First-principles data

1. SiH2(NHtBu)2 adsorbed on Ge(100)-(2×1), with one Cl on each dimer atom, molecularly adsorbed at 0.39 per nm²: r2SCAN+rVV10 net Bader charge on the adsorbate 0.02 e, vacuum level shift on adsorption -0.02 eV
2. SnMe(NMe2)3 adsorbed on α-cristobalite SiO2(101) with 4.9 single silanols per nm², coverage 0.61 per nm², intact: r2SCAN+rVV10 net Bader charge on the adsorbate 0.21 e, vacuum level shift on adsorption -1.30 eV
3. Ru(acac)(CO)2 adsorbed on Ru(10-15), acac: acetylacetonate: rev-vdW-DF2 (remark: some starts fell apart, so it may be short-lived) net Bader charge on the adsorbate -0.94 e, work function change on adsorption (one adsorbate per 1.69 nm²) 0.00 eV, highest harmonic wavenumber of the adsorbate 3068 cm-1
4. Zr(CH3NCH2)(N(CH3)2)2Cp adsorbed on Si-terminated ZrSi2(021) (axes c < a < b): rev-vdW-DF2 net Bader charge on the adsorbate -1.07 e, work function change on adsorption (one adsorbate per 1.53 nm²) -1.51 eV, highest harmonic wavenumber of the adsorbate 3163 cm-1
5. aniline adsorbed on bare In0.5Ga0.5As(110), coverage 0.69 per nm², intact: r2SCAN+rVV10 (remark: the alloy is an ordered stand-in) net Bader charge on the adsorbate 0.09 e, vacuum level shift on adsorption -0.72 eV
6. TaF5 adsorbed on the clean NiAl(110) surface, molecularly adsorbed at 1.08 per nm²: r2SCAN+rVV10 net Bader charge on the adsorbate -0.91 e, work function change on adsorption 0.61 eV
7. SiI2* on Si-terminated C54-TiSi2(111) precovered with 17.6 Si*/nm², cell cross-section 1.36 nm^2: rev-vdW-DF2 (remark: the surface itself rearranges; the layer rearranges into a lower form than its reference; the layer has a lower arrangement that the search missed; the search may have missed a lower arrangement of the layer) net Bader charge on the adsorbate -0.20 e, work function change on adsorption 0.29 eV, highest harmonic wavenumber of the adsorbate 351 cm-1
8. (CH3)3CN/TaSi2(10-12) (Si-terminated): rev-vdW-DF2 net Bader charge on the adsorbate -1.30 e, work function change on adsorption (one adsorbate per 1.53 nm²) -0.44 eV, highest harmonic wavenumber of the adsorbate 3016 cm-1
9. BN(C(CH3)(NCH(CH3)2))(CH(CH3)2) adsorbed on the Co(0001) surface: rev-vdW-DF2 net Bader charge on the adsorbate -0.06 e, work function change on adsorption (one adsorbate per 1.33 nm²) -1.46 eV, highest harmonic wavenumber of the adsorbate 3134 cm-1
10. SF6 adsorbed on hydroxylated wurtzite ZnO(10-10), with 3.0 terminal OH, 3.0 bridging OH and 3.0 H2O per nm², coverage 0.75 per nm², intact: r2SCAN+rVV10 net Bader charge on the adsorbate -0.03 e, vacuum level shift on adsorption -0.05 eV
11. Mo(PhEt)2 adsorbed on Mo(110) precovered with 4.6 O per nm², 1.75 nm² cell, PhEt: ethylbenzene: rev-vdW-DF2 net Bader charge on the adsorbate -0.42 e, work function change on adsorption -1.19 eV, highest harmonic wavenumber of the adsorbate 3094 cm-1
12. MoO2Cl2(ads) on a-InGaZnO4, OH site density 6.9 /nm², molecularly adsorbed at 0.86 per nm²: r2SCAN+rVV10 (remark: partly dissociated, with a bond stretched by over 18%; one small patch, and a learned potential made the glass; the surface is metastable, as it has a lower form; at best metastable, as a reacted form is lower in r2SCAN+rVV10; a bond of the surface opens) net Bader charge on the adsorbate -0.35 e, vacuum level shift on adsorption 0.33 eV
13. SiMe3F adsorbed on bare anatase TiO2(101), molecularly adsorbed at 0.86 per nm²: r2SCAN+rVV10 (remark: at best metastable, as a reacted form is lower in r2SCAN+rVV10) net Bader charge on the adsorbate 0.03 e, vacuum level shift on adsorption -0.87 eV
14. SiMe3F adsorbed on Si(100)-(2×1), with one H on each dimer atom, coverage 0.85 per nm², intact: r2SCAN+rVV10 net Bader charge on the adsorbate -0.03 e, vacuum level shift on adsorption -0.45 eV
15. SiH4 on clean β-Ga2O3(010), molecularly adsorbed at 0.73 per nm²: r2SCAN+rVV10 (remark: partly dissociated, with a bond stretched by over 18%; the surface is metastable, as it has a lower form; at best metastable, as a reacted form is lower in r2SCAN+rVV10) net Bader charge on the adsorbate 0.51 e, vacuum level shift on adsorption 0.18 eV
16. adsorbed BO on Al-terminated θ-CuAl2(001): rev-vdW-DF2 net Bader charge on the adsorbate -1.62 e, work function change on adsorption (one adsorbate per 1.46 nm²) 0.19 eV, highest harmonic wavenumber of the adsorbate 1287 cm-1